1. MgCu2Zn4 in I4/mmm: HSE12s theoretical E_gap 0.0 eV